{"compound": "rhombohedral LaAlO3", "space_group": "R-3c", "system": "Bi on Al's site, charge 0, atom: Bi with 6 O at 2.19 to 2.20 Å, part of the defect", "method": "r2SCAN ΔSCF", "remark": "such values missed their lab check, which had only other elements; the frozen core may make Bi's shifts too large", "Bi 4f BE shift referenced to the bismuth-on-aluminum defect with charge +2 [eV]": -1.70, "initial-state contribution to the Bi 4f core-level shift relative to substitutional Bi on the Al site in charge state +2 [eV]": -1.80, "final-state relaxation contribution to the Bi 4f BE shift (reference: Bi on the Al sublattice at charge +2) [eV]": 0.10}